Simulation summary

- AlBP2 [P-6m2]: PBE+D3(BJ) (remark: doubtful: the cell's symmetry or starting geometry may have kept it from a lower structure) electronic density of states near the Fermi level (within about 0.4 eV) 0.312 states/eV per atom
- In9La2Mg [P-3m1]: PBE electronic density of states near the Fermi level (within about 0.4 eV) 0.510 states/eV per atom
- C4Cr3NbTa4 [Pm]: r2SCAN electronic density of states near the Fermi level (within about 0.4 eV) 0.534 states/eV per atom
- L12 Fe3Ga [Pm-3m], no spin: vdW-DF2 electronic density of states near the Fermi level (within about 0.4 eV) 2.273 states/eV per atom